First-principles data

silicon dangling bond backed by one germanium, one oxygen and one silicon atom near the interface of HfO₂/SiO₂ on Si₀.₅Ge₀.₅(001) strained to the silicon lattice, distance into Si₀.₅Ge₀.₅ from interface 1: 0.6 Å (upper (001) face of Si₀.₅Ge₀.₅, SiO₂ overlayer) by DFT-r2SCAN (remark: one site in one model; the same calculation in HSE06 failed its lab check on Si and SiC) => effective correlation energy U (charge 0) 0.86 eV